We ran ωB97X-D3(BJ) on the reactant complex of the gas-phase reaction Hf(CH3O)3Cp + C6H5OH → Hf(OC6H5)(CH3O)2Cp + CH3OH (singlet; second reactant: a molecular model of a phenolic hydroxyl; surface modeled: an oxidised carbon mask, or a resist) and found that its scissile Hf–O bond distance is 2.01 Å, its MBO of the Hf–O bond that breaks in the reaction is 0.81, its scissile H–O bond distance is 0.99 Å, its MBO of the H–O bond that breaks in the reaction is 0.92, its r(Hf–O) for the bond made in the reaction is 3.97 Å and its Mayer bond order for the hafnium–oxygen bond established in the course of the reaction is 0.00.
When (cyclopentadienyl)tris(dimethylamido)hafnium adsorbed on non-crystalline HfO2 with 6.7 surface OH groups per square nanometer (at a gas pressure of 10 Pa, in a 1.19 nm² simulation cell) is calculated with transition-state theory on rev-vdW-DF2//r2SCAN+rVV10 (remark: not checked against measurements; includes a rearrangement of the surface; one patch of a glass that a learned potential made), the lg θeq for molecular adsorption at 250 °C, with no reactions considered is -6.8.
When substitutional Cl at the O site in a-InGaZnO with In:Ga:Zn = 2:1:1 (site: O, original coordination: 4 In (2.10, 2.17, 2.19, 2.38 Å)) is calculated with DD-PBE0 (remark: a learned potential made the glass; not checked against measurements; one site in one model), the (+/−) level's depth below the conduction band minimum is 0.21 eV.
When a slab model of the tetragonal ZrO2 (110) surface (P42/nmc, free-standing, 4 cation layers) (hkl relative to a 3.6 Å × 3.6 Å × 5.2 Å cell, unpassivated, symmetry enforced) is calculated with r2SCAN+rVV10 (remark: not checked against measurements; keeps its phase only while its symmetry is held; the k-mesh can miss a band edge), the EA (bulk band edge, mean of both faces) is 3.59 eV.
We ran ωB97M-V//ωB97X-D3(BJ) on the gas-phase electron–MoF6 collision process yielding the MoF5⁺ fragment ion, a neutral F atom and 2 free electrons (remark: not checked against measurements) and found that its thermochemical onset at 0 K is 13.77 eV.
We ran B2GP-PLYP-D3(BJ)//ωB97X-D3(BJ) on gaseous MoCl(OMe) (name: chloro(methoxo)molybdenum) (remark: not checked against measurements; spin-contaminated) and found that its electron affinity at the fixed neutral geometry is 0.79 eV.
We ran r2SCAN ΔSCF on r2SCAN+rVV10 geometries on a surface Ti atom (bonded to 8 Si, and to 2 F and W of the adsorbate; 0.2 Å above the adsorbate-free surface's top heavy atom) beside intact adsorbed WF6 on bare (001) surface of C54-TiSi2 (adsorbed at an areal density of 0.64/nm²) (remark: its lab check passed, but had no case like this; the thin slab distorts; the surface is metastable, as it has a lower form; at best metastable, as a reacted form is lower) and found that its titanium 2p3/2 core-electron binding energy shift (ΔCEBE) from the same level in the substrate is 1.04 eV, its initial-state contribution to the Ti 2p3/2 core-level shift relative to the substrate peak is 1.38 eV and its relaxation contribution to the Ti 2p3/2 chemical shift with respect to the substrate peak is -0.34 eV.
When an MFM capacitor at 0 V (ferroelectric: Pca21 Hf0.5Zr0.5O2 (001), both electrodes: Co-terminated CoSi2 (001)) (film: 8 cation layers of ordered alloy, electrodes: fluorite-type CoSi2 strained to film, model: abrupt and single-domain, polarization reference: cubic fluorite) is calculated with self-consistent HSE06 on r2SCAN+rVV10 geometries (remark: the same calculation in HSE06 missed its lab check; the electrode is strained by up to 5.1%; a hybrid is unreliable in the metal), the φBn at the interface where P points from the electrode into the film is 2.04 eV, the conduction-band offset from the electrode Fermi level (P toward the interface) is 3.35 eV, the hole SBH at the interface on the tail side of the polarization vector is 3.75 eV and the hole Schottky barrier height with polarization pointing toward the interface is 2.44 eV.
When an isolated pair of neutral As and Hg atoms (lowest electronic state found, classical scattering by the repulsive part of the potential, As striking Hg at rest, by laboratory energy) is calculated with scalar-relativistic r2SCAN (remark: not checked against measurements), the elastic stopping cross section at 137 eV is 266 eV Å², the elastic stopping cross section at 412 eV is 523 eV Å², the elastic stopping cross section at 1374 eV is 993 eV Å² and the elastic stopping cross section at 4121 eV is 1640 eV Å².
When gaseous W(OH)2 (name: dihydroxotungsten) is calculated with r2SCAN-D4//ωB97X-D3(BJ) (remark: not checked against measurements), the anion vertical detachment energy is 0.99 eV.
We ran r2SCAN+rVV10 on a surface Al atom (bonded to 6 Ru and 3 Al, and to N of the adsorbate; 0.2 Å above the adsorbate-free surface's top heavy atom) beside intact adsorbed ZrCp(NMe2)3 on clean RuAl(110) surface (adsorbed at an areal density of 1.00/nm²) and found that its minimum Al–Ru bond length is 2.61 Å, its max. Al-Ru bond distance is 2.67 Å, its shortest Al–Al bond length is 2.97 Å, its largest bonded Al–Al distance is 2.99 Å and its surface–adsorbate Al–N bond length is 2.25 Å.
We ran RPBE-D3//r2SCAN+rVV10 on atomic Cl adsorbed on fluorinated anatase TiO2(101), with 5.2 terminal F and 5.2 bridging F per nm² (areal density of adsorbates: 0.86 nm⁻²) (remark: not checked against measurements) and found that its E_ads (negative for stable adsorption) is -0.14 eV and its ΔE_ads relative to ½ Cl2(g) is 1.15 eV.
We ran transition-state theory on HSE06-D3(BJ)//r2SCAN+rVV10 on the reaction [C2H3O2]* + MoO2Cl2 → Cl* + [C2H3O2]MoO2Cl* at a full inhibitor layer of acetic acid (bound by AcOH + OH* → C2H3O2* + H2O; 5.7 per nm²) on wurtzite CoO(0001) with 5.7 bridging OH per nm² (a model of cobalt's native oxide) (1.40 nm² cell, gas at 10 Pa) (remark: not checked against measurements; from a constrained structure, not a true saddle; in the adsorbed product the ligand only bridges to the surface; with estimated vibrations) and found that its log kb (base 10, backward reaction, s⁻¹) at 400 °C is 9.8.
We ran r2SCAN-D4//ωB97X-D3(BJ) on the gas-phase dissociation AlMe2(NEtMe) → AlMe2 + NEtMe (remark: not checked against measurements) and found that its energy required to break the bond at T = 0 K is 3.74 eV.
We ran r2SCAN+rVV10 on a lone Cs atom on a free-standing graphene membrane with a divacancy, 4 of its perimeter carbon atoms being replaced by N (relaxed adsorption geometry) (remark: this method missed its lab check) and found that its distance from the sheet's mid-plane is 2.26 Å.
When Cl atom transfer from adsorbed AlH(CH3)Cl to the Al-terminated Al3Ta(110) surface, leaving AlH(CH3)* is calculated with rev-vdW-DF2 (remark: this method missed its lab check; the top lies below the separated reactants or products), the activation energy from the adsorbed reactant is 0.39 eV and the transition-state energy referenced to the vapor-phase reactant is -1.61 eV.